DFT results

| formula | system | method | result |
|---|---|---|---|
| the first intermediate in the aqueous cleavage of the W-O bond of WO2(OH)-OWO2OH (a cluster model of WO3) by H3PO4 | 1 further explicit water, etchant at 1 mol/L, a path on which the metal first binds the new group; at this point: with the bond whole and a new group other than water on the metal | B3LYP-D4/C-PCM | length of the W–O bond to the leaving group 1.967 Å |
| gas-phase reaction WO(OH)F3 + H2O → WO(OH)2F2 + HF | - | ωB97X-D3(BJ) | W-O distance (new bond, first product) 1.86 Å; Mayer bond order (MBO) of the newly formed W–O bond in the first product 1.19; q_W (Hirshfeld, product 1) 0.94 e; length of the new hydrogen–fluorine bond in the second reaction product 0.93 Å; Mayer bond index for the H-F bond formed in the second product 0.97 |